HSE06 gives WLiOF4 [No. 85] (temperature: 300) (remark: without scattering by spins) a BTE-calculated κ_latt in the direction of easiest heat flow at 300 K (DFT-HSE06) of 2.64 W/m-K, an isotropic average of κl at 300 K in the absence of isotopic disorder (HSE06 Boltzmann transport calculation) of 1.50 W/m-K, a κ_lat (a axis, 300 K, HSE06 BTE) of 0.92 W/m-K, a lattice thermal conductivity along the b axis at 300 K from the Boltzmann transport equation with HSE06 of 0.92 W/m-K and a κL along c at 300 K (HSE06, phonon BTE) of 2.64 W/m-K.
HSE06 gives BeLi2SiS4 [No. 112] a net magnetization of 0.00 μB/atom.
HSE06 gives BeGe4O9 [No. 173] a net magnetization of 0.00 μB/atom.
strained cells' stresses (r2SCAN) gives InAuZn2Te4 [No. 121] (temperature: 600, bands: hse06, carriers: holes, doping: 19) a longitudinal modulus CL as entered in AMSET of 76 GPa.
r2SCAN+rVV10 gives Pd2KSe3 [No. 164] a volume per atom of 25.1 Å3/atom.
PBEsol predicts that ScNb2MoC3H(001) surface [No. 123] has a surface energy of 1.87 J/m^2.
HSE06 gives PbGeTeSe [Pmn21] a calculated lowest direct bandgap of 1.08 eV.
When SnPbF4 (fluorite, Fm-3m) is measured, the band gap is 3.5 eV (quenched to room temperature). HSE06 gives tetragonal SnPbF4 a calculated lowest direct bandgap of 4.38 eV.